With r2SCAN on HSE06 geometries, we obtain for a Ga atom occupying an Al lattice site paired with the Al vacancy in wurtzite aluminum nitride (charge -1, spin 1, about C1 symmetry, nucleus: N with 3 Al at 1.80 to 1.82 Å, 3.45 Å from the atom with the most spin) (remark: in a test radical the isotropic part was over 25% off the all-electron value) a ¹⁴N isotropic hyperfine coupling constant of 5.03 MHz and a dipolar hyperfine coupling T of ¹⁴N (A∥ = A_iso + 2T) of 3.07 MHz. With ωB97M-V//ωB97X-D3(BJ), we obtain for the gas-phase protolysis Ir(EtCp)(CO)2 + CH3OH → Ir(CH3O)(CO)2 + EtCpH (EtCpH: 1-ethylcyclopentadiene) (remark: this method missed its lab check on activation energies; the saddle lies below the separated products; part of the path wasn't followed, so the barrier may be higher) an enthalpy of activation at 298 K (singlet pathway, from separated reactants) of 98.3 kJ mol⁻¹. With hybrid DFT (HSE06), we obtain for N on Si's site near the interface of SiO2 on Si(001) (1.5 Å into the Si from interface 2, at a site bonded to 2 O + 2 Si) (remark: one site in one model; one charge is only metastable; includes a wider rearrangement of the stack; its rebonding leaves an atom further out short of a bond; this method missed its lab check) an offset ΔQ of the potential energy minima in the configuration coordinate diagram, +1/0 of 2.4 amu^½ Å. Calculations on a Si atom occupying a Ga lattice site paired with the Ga vacancy in cubic gallium(III) phosphide (charge -2) with DFT (r2SCAN) yield a Bader charge on a single P atom at 4.0 Å from the defect centre of -1.03 e, a Bader charge on a single Ga atom at 4.2 Å from the defect centre of 0.77 e, a Ga Bader charge averaged over 4 atoms located 5.0 Å from the center of the defect of 0.77 e and a Bader charge on a single Ga atom at 5.7 Å from the defect centre of 0.78 e. With hybrid DFT (HSE06), we obtain for a Lu atom occupying a Hf lattice site paired with Cu in an interstitial position in monoclinic hafnium dioxide (charge -1, spin 1/2, about C1 symmetry, nucleus: Lu with 7 O at 2.20 to 2.31 Å and 1 Cu at 2.64 Å, part of the defect, 2.64 Å from the atom with the most spin) (remark: this charge is never the stable one; the isotropic part lacks core polarization) an A_iso(¹⁷⁵Lu) of -2.17 MHz and an anisotropic ¹⁷⁵Lu hyperfine constant b (A∥ = a + 2b) of -0.29 MHz. Calculations on the reaction SiH3CH3* → CH3* + SiH3* on Ni-terminated δ-Ni2Si(100) (axes b < a < c) precovered with 13.4 Si per nm² (1.05 nm² cell) with optB88-vdW//rev-vdW-DF2 (remark: not checked against measurements; the surface itself rearranges) yield a ΔE_r (each adsorbed species calculated separately) of -1.17 eV. Calculations on Fe at the coincidence interface of Ru(0001) with Ti-terminated TiN(111) (one solute atom per 1.01 nm², matched at 16:13 surface cells, rotated by 13.9°, TiN strained by 0.3% and 0.3%) with DFT-PBEsol (remark: not checked against measurements; an idealized interface, with no sites tried inside the TiN) yield an E_seg,min (from a bulk Ru substitutional site, negative if bound) of -0.22 eV. With r2SCAN+rVV10, we obtain for the reaction Zn-O-H* + SiH(NMe2)3 → Zn-O-SiH(NMe2)2* + HNMe2 (next cycle's ligand exchange; following O-H* + ZnMe2 → O-ZnMe* + CH4 and then O-ZnMe* + H2O → O-Zn(OH)* + CH4; the grafted Zn is bonded to one O and one OH of the surface) on (101)-oriented alpha-cristobalite SiO2 with a silanol number of 4.9 OH/nm2 (all single silanols) (1.63 nm² cell) (remark: the reference surface relaxed to a lower form) a final length of the Si-O bond formed in the reaction of 1.68 Å. Calculations on a Zn atom occupying an Al lattice site paired with a Zn atom occupying an Al lattice site in alpha-aluminium oxide (in its lowest form at each charge) with DFT (r2SCAN) (remark: not checked against measurements) yield a relaxation volume in charge state -1 with the Fermi level at the valence band maximum of 9.3 Å³ and a relaxation volume (charge state -1, electron reservoir at the CBM) of 1.4 Å³. With hybrid DFT (HSE06), we obtain for a F atom occupying an O lattice site paired with the O vacancy in zircon-type hafnium orthosilicate (charge 0, spin 1/2, about Cs symmetry, nucleus: Hf with 1 F at 2.06 Å and 7 O at 2.07 to 2.29 Å, 4.36 Å from the atom with the most spin) (remark: hardly checked against measurements for such a metal; this charge is never the stable one; the orbital term is left out, and may be large; the isotropic part lacks core polarization) an isotropic hyperfine coupling constant of ¹⁷⁷Hf of 17.7 MHz and a ¹⁷⁷Hf anisotropic hyperfine parameter b (A∥ = a + 2b) of 1.08 MHz. Calculations on ZrO2 in the polar orthorhombic Pca2_1 structure with Ca replacing 3.12% of the cations and O vacancies on 1.56% (compensating) and 3.12% (uncompensated) of the O sites (stress-free, one quasi-random Zr31CaO61 cell, uniform polarization reversal with the polar and spacer layers swapping roles) with DFT (LDA) (remark: the same calculation in r2SCAN+rVV10 missed its lab check; an electronic state is unsure; real films switch at far lower fields) yield an ideal coercive field from the steepest point of the switching energy profile, forward of 8.9 MV/cm and a backward intrinsic coercive field (maximum-slope estimate from the switching path) of 7.2 MV/cm. Calculations on a Ge dangling bond backed by two Si and one Ge near the interface of SiO2 on relaxed Si0.5Ge0.5(001) (1.4 Å into the Si0.5Ge0.5 from interface 1, total charge +1, reaction: Ge-H + H on an anion → bare Ge + H2) with DFT (r2SCAN) (remark: one path at one site in one model; the same calculation in HSE06 missed its lab check) yield an energy of the transition state relative to the final state of 0.41 eV.